Formula & Symmetry & System & Method & Remark & Only stable charge state [e] \\
\hline
greenockite (cadmium(II) sulfide) & - & Zn on the Cd site & r2SCAN+rVV10 with HSE06 band edges & - & 0.00 \\
α-Si3N4 & P31c & interstitial K & r2SCAN with HSE06 band edges & the carriers may be the host's own; a lower state may be missing; a further charge may be stable & 1 \\
3C-carborundum & - & Zr on the Si site & r2SCAN with HSE06 band edges & - & 0.00 \\
romarchite (stannous oxide) & - & Ge on the Sn site & HSE06 hybrid DFT & this method missed its lab check & 0.00 \\
zinc-blende GaSb & F-43m & interstitial Ru & DD-RSH-CAM & a lower state may be missing; this method missed its lab check & 0.00 \\
diamond-cubic Ge & Fd-3m & Zr on Ge's site & r2SCAN with HSE06 band edges & a further charge may be stable; this method missed its lab check & 0.00 \\
GeSi$_{3}$ & #115 & Hf on the Ge site, ordered alloy & DD-RSH-CAM & this method missed its lab check & 0.00 \\
Si$_{2}$ON$_{2}$ (disilicon dinitride oxide) & #36 & Li at an interstitial site & DD-RSH-CAM & a lower state may be missing; the carriers may be the host's own; a further charge may be stable; this method missed its lab check & 1 \\
Aurivillius-phase SrBi2Ta2O9 & Cmc21 & Pb on Bi's site & r2SCAN with HSE06 band edges & a further charge may be stable; this method missed its lab check & -1 \\
InP (indium(III) phosphide) & - & Sc on the In site & r2SCAN+rVV10 with HSE06 band edges & - & 0.00 \\
2H-tungsten(IV) selenide & - & Ar at an interstitial site & DD-RSH-CAM & a lower state may be missing; this method missed its lab check & 0.00 \\
2H-MoS2 & P63/mmc & W on Mo's site & r2SCAN+rVV10 with HSE06 band edges & a further charge may be stable & 0.00 \\